Simulation summary

Formula & Functional & Remark & 0 K thermochemical threshold energy [eV] \\
\hline
gas-phase DEA channel Os(OH)4 + e⁻ → Os(OH)3 + OH⁻ & r2SCAN-D4//ωB97X-D3(BJ) & not checked against measurements; a ground state's spin is unsure & 1.69 \\